First-principles data

Task: estimate the r²SCAN with spin–orbit coupling + Boltzmann transport with a constant mean free path result for Ca2Cu2Ga (Immm) (r2SCAN structure, axes a < b < c) (remark: not checked against measurements).
Answer: three-axis-averaged transverse orbital Δρ/ρ(0) at Bℓ = 100 T nm (ℓ the mean free path) 1.7 %, three-axis-averaged transverse orbital Δρ/ρ(0) at Bℓ = 1000 T nm (ℓ the mean free path) 51 %, orbital LMR at B × MFP = 100 T nm (mean of three axes) 0.80 % and orbital LMR at B × MFP = 1000 T nm (mean of three axes) 18 %

Q: What does r²SCAN + Boltzmann transport with a constant mean free path give for La2Ni2Zn (Immm, #71) (r2SCAN structure, axes a < b < c) (remark: not checked against measurements)?
A: The three-axis-averaged transverse orbital Δρ/ρ(0) at Bℓ = 100 T nm (ℓ the mean free path) is 2.3 %, the three-axis-averaged transverse orbital Δρ/ρ(0) at Bℓ = 1000 T nm (ℓ the mean free path) is 60 %, the orbital LMR at B × MFP = 100 T nm (mean of three axes) is 0.91 % and the orbital LMR at B × MFP = 1000 T nm (mean of three axes) is 23 %.

Q: What does r²SCAN + Boltzmann transport with a constant mean free path give for Ti2PbC MAX phase (r2SCAN structure) (remark: not checked against measurements)?
A: The three-axis-averaged transverse orbital Δρ/ρ(0) at Bℓ = 100 T nm (ℓ the mean free path) is 1.1 %, the three-axis-averaged transverse orbital Δρ/ρ(0) at Bℓ = 1000 T nm (ℓ the mean free path) is 34 %, the orbital LMR at B × MFP = 100 T nm (mean of three axes) is 0.60 % and the orbital LMR at B × MFP = 1000 T nm (mean of three axes) is 9.6 %.

Task: estimate the r²SCAN with spin–orbit coupling + Boltzmann transport with a constant mean free path result for hafnium silicon telluride (HfSiTe) (P4/nmm, #129) (r2SCAN structure) (remark: not checked against measurements; without dispersion, so weakly bound layers or chains may lie too far apart).
Answer: three-axis-averaged transverse orbital Δρ/ρ(0) at Bℓ = 100 T nm (ℓ the mean free path) 3.1 %, three-axis-averaged transverse orbital Δρ/ρ(0) at Bℓ = 1000 T nm (ℓ the mean free path) 89 %, orbital LMR at B × MFP = 100 T nm (mean of three axes) 2.6 % and orbital LMR at B × MFP = 1000 T nm (mean of three axes) 58 %

Task: estimate the r²SCAN with spin–orbit coupling + Boltzmann transport with a constant mean free path result for NbNiTe5 (Cmcm, #63) (r2SCAN structure, axes a < b < c) (remark: not checked against measurements; without dispersion, so weakly bound layers or chains may lie too far apart).
Answer: three-axis-averaged transverse orbital Δρ/ρ(0) at Bℓ = 100 T nm (ℓ the mean free path) 2.6 %, three-axis-averaged transverse orbital Δρ/ρ(0) at Bℓ = 1000 T nm (ℓ the mean free path) 88 %, orbital LMR at B × MFP = 100 T nm (mean of three axes) 0.77 % and orbital LMR at B × MFP = 1000 T nm (mean of three axes) 10 %

Q: What does HSE06 + Boltzmann transport with a constant mean free path give for LaNiSn (Pnma) (r2SCAN structure, axes b < c < a) (remark: not checked against measurements)?
A: The three-axis-averaged transverse orbital Δρ/ρ(0) at Bℓ = 100 T nm (ℓ the mean free path) is 2.3 %, the three-axis-averaged transverse orbital Δρ/ρ(0) at Bℓ = 1000 T nm (ℓ the mean free path) is 55 %, the orbital LMR at B × MFP = 100 T nm (mean of three axes) is 1.4 % and the orbital LMR at B × MFP = 1000 T nm (mean of three axes) is 23 %.

Q: What does r²SCAN with spin–orbit coupling + Boltzmann transport with a constant mean free path give for Lu5Pb3 (P63/mcm, #193) (r2SCAN structure) (remark: not checked against measurements)?
A: The three-axis-averaged transverse orbital Δρ/ρ(0) at Bℓ = 100 T nm (ℓ the mean free path) is 2.2 %, the three-axis-averaged transverse orbital Δρ/ρ(0) at Bℓ = 1000 T nm (ℓ the mean free path) is 56 %, the orbital LMR at B × MFP = 100 T nm (mean of three axes) is 1.0 % and the orbital LMR at B × MFP = 1000 T nm (mean of three axes) is 21 %.

Q: What does r²SCAN with spin–orbit coupling + Boltzmann transport with a constant mean free path give for Sc2Pt (Pnma, #62) (r2SCAN structure, axes b < a < c) (remark: not checked against measurements)?
A: The three-axis-averaged transverse orbital Δρ/ρ(0) at Bℓ = 100 T nm (ℓ the mean free path) is 2.2 %, the three-axis-averaged transverse orbital Δρ/ρ(0) at Bℓ = 1000 T nm (ℓ the mean free path) is 61 %, the orbital LMR at B × MFP = 100 T nm (mean of three axes) is 0.65 % and the orbital LMR at B × MFP = 1000 T nm (mean of three axes) is 13 %.

Task: estimate the HSE06 + Boltzmann transport with a constant mean free path result for Hf5GaSn3 (P63/mcm, #193) (r2SCAN structure) (remark: not checked against measurements).
Answer: three-axis-averaged transverse orbital Δρ/ρ(0) at Bℓ = 100 T nm (ℓ the mean free path) 3.9 %, three-axis-averaged transverse orbital Δρ/ρ(0) at Bℓ = 1000 T nm (ℓ the mean free path) 73 %, orbital LMR at B × MFP = 100 T nm (mean of three axes) 1.4 % and orbital LMR at B × MFP = 1000 T nm (mean of three axes) 20 %

Task: estimate the LAK + Boltzmann transport with a constant mean free path result for titanium beryllide (TiBe12) (I4/mmm, #139) (r2SCAN structure) (remark: not checked against measurements).
Answer: three-axis-averaged transverse orbital Δρ/ρ(0) at Bℓ = 100 T nm (ℓ the mean free path) 1.4 %, three-axis-averaged transverse orbital Δρ/ρ(0) at Bℓ = 1000 T nm (ℓ the mean free path) 43 %, orbital LMR at B × MFP = 100 T nm (mean of three axes) 0.98 % and orbital LMR at B × MFP = 1000 T nm (mean of three axes) 28 %

Task: estimate the PBEsol + Boltzmann transport with a constant mean free path result for ScNi4Sn (F-43m, #216) (r2SCAN structure) (remark: not checked against measurements).
Answer: three-axis-averaged transverse orbital Δρ/ρ(0) at Bℓ = 100 T nm (ℓ the mean free path) 2.3 %, three-axis-averaged transverse orbital Δρ/ρ(0) at Bℓ = 1000 T nm (ℓ the mean free path) 44 %, orbital LMR at B × MFP = 100 T nm (mean of three axes) 1.4 % and orbital LMR at B × MFP = 1000 T nm (mean of three axes) 22 %

Q: What does r²SCAN + Boltzmann transport with a constant mean free path give for copper disulfide (CuS2) (Pa-3, #205) (r2SCAN structure) (remark: not checked against measurements)?
A: The three-axis-averaged transverse orbital Δρ/ρ(0) at Bℓ = 100 T nm (ℓ the mean free path) is 0.62 %, the three-axis-averaged transverse orbital Δρ/ρ(0) at Bℓ = 1000 T nm (ℓ the mean free path) is 18 %, the orbital LMR at B × MFP = 100 T nm (mean of three axes) is 0.19 % and the orbital LMR at B × MFP = 1000 T nm (mean of three axes) is 2.8 %.

Q: What does r²SCAN + Boltzmann transport with a constant mean free path give for HfOsSi (Ima2, #46) (r2SCAN structure, axes c < a < b) (remark: not checked against measurements)?
A: The three-axis-averaged transverse orbital Δρ/ρ(0) at Bℓ = 100 T nm (ℓ the mean free path) is 1.8 %, the three-axis-averaged transverse orbital Δρ/ρ(0) at Bℓ = 1000 T nm (ℓ the mean free path) is 40 %, the orbital LMR at B × MFP = 100 T nm (mean of three axes) is 0.44 % and the orbital LMR at B × MFP = 1000 T nm (mean of three axes) is 9.4 %.

Task: estimate the LAK + Boltzmann transport with a constant mean free path result for LiAg2Ge (Fm-3m) (r2SCAN structure) (remark: not checked against measurements).
Answer: three-axis-averaged transverse orbital Δρ/ρ(0) at Bℓ = 100 T nm (ℓ the mean free path) 0.54 %, three-axis-averaged transverse orbital Δρ/ρ(0) at Bℓ = 1000 T nm (ℓ the mean free path) 21 %, orbital LMR at B × MFP = 100 T nm (mean of three axes) 0.56 % and orbital LMR at B × MFP = 1000 T nm (mean of three axes) 17 %

Task: estimate the HSE06 + Boltzmann transport with a constant mean free path result for La4Pb3 (I-43d, #220) (r2SCAN structure) (remark: not checked against measurements; its Fermi surface is small, so slight doping could change this greatly; it has a gap, or nearly one, in some functional, so may be no metal).
Answer: three-axis-averaged transverse orbital Δρ/ρ(0) at Bℓ = 100 T nm (ℓ the mean free path) 11 %, three-axis-averaged transverse orbital Δρ/ρ(0) at Bℓ = 1000 T nm (ℓ the mean free path) 360 %, orbital LMR at B × MFP = 100 T nm (mean of three axes) 1.4 % and orbital LMR at B × MFP = 1000 T nm (mean of three axes) 9.6 %

Task: estimate the LAK + Boltzmann transport with a constant mean free path result for LaPdTl (P-62m, #189) (r2SCAN structure) (remark: not checked against measurements).
Answer: three-axis-averaged transverse orbital Δρ/ρ(0) at Bℓ = 100 T nm (ℓ the mean free path) 2.2 %, three-axis-averaged transverse orbital Δρ/ρ(0) at Bℓ = 1000 T nm (ℓ the mean free path) 52 %, orbital LMR at B × MFP = 100 T nm (mean of three axes) 1.1 % and orbital LMR at B × MFP = 1000 T nm (mean of three axes) 21 %

Q: What does HSE06 + Boltzmann transport with a constant mean free path give for La3B2N4 (Immm) (r2SCAN structure, axes a < b < c) (remark: not checked against measurements)?
A: The three-axis-averaged transverse orbital Δρ/ρ(0) at Bℓ = 100 T nm (ℓ the mean free path) is 0.40 %, the three-axis-averaged transverse orbital Δρ/ρ(0) at Bℓ = 1000 T nm (ℓ the mean free path) is 16 %, the orbital LMR at B × MFP = 100 T nm (mean of three axes) is 0.099 % and the orbital LMR at B × MFP = 1000 T nm (mean of three axes) is 5.4 %.

Task: estimate the LAK + Boltzmann transport with a constant mean free path result for LaRuGe (P4/nmm, #129) (r2SCAN structure) (remark: not checked against measurements).
Answer: three-axis-averaged transverse orbital Δρ/ρ(0) at Bℓ = 100 T nm (ℓ the mean free path) 0.93 %, three-axis-averaged transverse orbital Δρ/ρ(0) at Bℓ = 1000 T nm (ℓ the mean free path) 27 %, orbital LMR at B × MFP = 100 T nm (mean of three axes) 0.74 % and orbital LMR at B × MFP = 1000 T nm (mean of three axes) 15 %

Task: estimate the LAK + Boltzmann transport with a constant mean free path result for hafnium tin carbide MAX phase (r2SCAN structure) (remark: not checked against measurements).
Answer: three-axis-averaged transverse orbital Δρ/ρ(0) at Bℓ = 100 T nm (ℓ the mean free path) 0.75 %, three-axis-averaged transverse orbital Δρ/ρ(0) at Bℓ = 1000 T nm (ℓ the mean free path) 24 %, orbital LMR at B × MFP = 100 T nm (mean of three axes) 0.25 % and orbital LMR at B × MFP = 1000 T nm (mean of three axes) 6.2 %

Q: What does LAK + Boltzmann transport with a constant mean free path give for YAuAl (Pnma) (r2SCAN structure, axes b < a < c) (remark: not checked against measurements)?
A: The three-axis-averaged transverse orbital Δρ/ρ(0) at Bℓ = 100 T nm (ℓ the mean free path) is 2.3 %, the three-axis-averaged transverse orbital Δρ/ρ(0) at Bℓ = 1000 T nm (ℓ the mean free path) is 51 %, the orbital LMR at B × MFP = 100 T nm (mean of three axes) is 1.3 % and the orbital LMR at B × MFP = 1000 T nm (mean of three axes) is 24 %.

Task: estimate the PBEsol + Boltzmann transport with a constant mean free path result for L1₁-ordered PtCu (r2SCAN structure) (remark: not checked against measurements).
Answer: three-axis-averaged transverse orbital Δρ/ρ(0) at Bℓ = 100 T nm (ℓ the mean free path) 0.66 %, three-axis-averaged transverse orbital Δρ/ρ(0) at Bℓ = 1000 T nm (ℓ the mean free path) 20 %, orbital LMR at B × MFP = 100 T nm (mean of three axes) 0.10 % and orbital LMR at B × MFP = 1000 T nm (mean of three axes) 3.7 %

Q: What does LAK + Boltzmann transport with a constant mean free path give for LuNi4B (P6/mmm, #191) (r2SCAN structure) (remark: not checked against measurements)?
A: The three-axis-averaged transverse orbital Δρ/ρ(0) at Bℓ = 100 T nm (ℓ the mean free path) is 2.9 %, the three-axis-averaged transverse orbital Δρ/ρ(0) at Bℓ = 1000 T nm (ℓ the mean free path) is 57 %, the orbital LMR at B × MFP = 100 T nm (mean of three axes) is 1.6 % and the orbital LMR at B × MFP = 1000 T nm (mean of three axes) is 27 %.

Q: What does PBEsol + Boltzmann transport with a constant mean free path give for MoP4 (C2/c) (r2SCAN structure, axes a < c < b) (remark: not checked against measurements)?
A: The three-axis-averaged transverse orbital Δρ/ρ(0) at Bℓ = 100 T nm (ℓ the mean free path) is 2.6 %, the three-axis-averaged transverse orbital Δρ/ρ(0) at Bℓ = 1000 T nm (ℓ the mean free path) is 130 %, the orbital LMR at B × MFP = 100 T nm (mean of three axes) is 0.59 % and the orbital LMR at B × MFP = 1000 T nm (mean of three axes) is 9.0 %.

Task: estimate the r²SCAN + Boltzmann transport with a constant mean free path result for L10 PdCd (r2SCAN structure) (remark: not checked against measurements).
Answer: three-axis-averaged transverse orbital Δρ/ρ(0) at Bℓ = 100 T nm (ℓ the mean free path) 0.84 %, three-axis-averaged transverse orbital Δρ/ρ(0) at Bℓ = 1000 T nm (ℓ the mean free path) 22 %, orbital LMR at B × MFP = 100 T nm (mean of three axes) 0.14 % and orbital LMR at B × MFP = 1000 T nm (mean of three axes) 3.0 %

Q: What does LAK + Boltzmann transport with a constant mean free path give for Sc2Au2Sn (P4/mbm, #127) (r2SCAN structure) (remark: not checked against measurements)?
A: The three-axis-averaged transverse orbital Δρ/ρ(0) at Bℓ = 100 T nm (ℓ the mean free path) is 1.2 %, the three-axis-averaged transverse orbital Δρ/ρ(0) at Bℓ = 1000 T nm (ℓ the mean free path) is 41 %, the orbital LMR at B × MFP = 100 T nm (mean of three axes) is 0.67 % and the orbital LMR at B × MFP = 1000 T nm (mean of three axes) is 13 %.

Task: estimate the r²SCAN + Boltzmann transport with a constant mean free path result for hcp strontium (P63/mmc, #194) (r2SCAN structure) (remark: not checked against measurements).
Answer: three-axis-averaged transverse orbital Δρ/ρ(0) at Bℓ = 100 T nm (ℓ the mean free path) 3.9 %, three-axis-averaged transverse orbital Δρ/ρ(0) at Bℓ = 1000 T nm (ℓ the mean free path) 90 %, orbital LMR at B × MFP = 100 T nm (mean of three axes) 1.5 % and orbital LMR at B × MFP = 1000 T nm (mean of three axes) 31 %

Q: What does HSE06 + Boltzmann transport with a constant mean free path give for LaRu2As2 (I4/mmm, #139) (r2SCAN structure) (remark: not checked against measurements)?
A: The three-axis-averaged transverse orbital Δρ/ρ(0) at Bℓ = 100 T nm (ℓ the mean free path) is 0.51 %, the three-axis-averaged transverse orbital Δρ/ρ(0) at Bℓ = 1000 T nm (ℓ the mean free path) is 19 %, the orbital LMR at B × MFP = 100 T nm (mean of three axes) is 0.24 % and the orbital LMR at B × MFP = 1000 T nm (mean of three axes) is 12 %.

Q: What does PBEsol + Boltzmann transport with a constant mean free path give for Chevrel-phase YMo6S8 (r2SCAN structure) (remark: not checked against measurements)?
A: The three-axis-averaged transverse orbital Δρ/ρ(0) at Bℓ = 100 T nm (ℓ the mean free path) is 1.3 %, the three-axis-averaged transverse orbital Δρ/ρ(0) at Bℓ = 1000 T nm (ℓ the mean free path) is 32 %, the orbital LMR at B × MFP = 100 T nm (mean of three axes) is 0.50 % and the orbital LMR at B × MFP = 1000 T nm (mean of three axes) is 16 %.

Q: What does r²SCAN with spin–orbit coupling + Boltzmann transport with a constant mean free path give for TlMo6Se8 (R-3) (r2SCAN structure) (remark: not checked against measurements)?
A: The three-axis-averaged transverse orbital Δρ/ρ(0) at Bℓ = 100 T nm (ℓ the mean free path) is 1.3 %, the three-axis-averaged transverse orbital Δρ/ρ(0) at Bℓ = 1000 T nm (ℓ the mean free path) is 43 %, the orbital LMR at B × MFP = 100 T nm (mean of three axes) is 0.63 % and the orbital LMR at B × MFP = 1000 T nm (mean of three axes) is 18 %.

Q: What does PBEsol + Boltzmann transport with a constant mean free path give for Zr3Au2Al (Fd-3m, #227) (r2SCAN structure) (remark: not checked against measurements)?
A: The three-axis-averaged transverse orbital Δρ/ρ(0) at Bℓ = 100 T nm (ℓ the mean free path) is 7.3 %, the three-axis-averaged transverse orbital Δρ/ρ(0) at Bℓ = 1000 T nm (ℓ the mean free path) is 130 %, the orbital LMR at B × MFP = 100 T nm (mean of three axes) is 4.6 % and the orbital LMR at B × MFP = 1000 T nm (mean of three axes) is 57 %.

Q: What does r²SCAN + Boltzmann transport with a constant mean free path give for Re2SbO6 (C2/c, #15) (r2SCAN structure, axes b < c < a) (remark: not checked against measurements)?
A: The three-axis-averaged transverse orbital Δρ/ρ(0) at Bℓ = 100 T nm (ℓ the mean free path) is 1.4 %, the three-axis-averaged transverse orbital Δρ/ρ(0) at Bℓ = 1000 T nm (ℓ the mean free path) is 43 %, the orbital LMR at B × MFP = 100 T nm (mean of three axes) is 0.59 % and the orbital LMR at B × MFP = 1000 T nm (mean of three axes) is 12 %.

Q: What does LAK + Boltzmann transport with a constant mean free path give for Li4Ba3Sn8 (C2/m) (r2SCAN structure, axes b < c < a) (remark: not checked against measurements)?
A: The three-axis-averaged transverse orbital Δρ/ρ(0) at Bℓ = 100 T nm (ℓ the mean free path) is 2.5 %, the three-axis-averaged transverse orbital Δρ/ρ(0) at Bℓ = 1000 T nm (ℓ the mean free path) is 90 %, the orbital LMR at B × MFP = 100 T nm (mean of three axes) is 1.1 % and the orbital LMR at B × MFP = 1000 T nm (mean of three axes) is 21 %.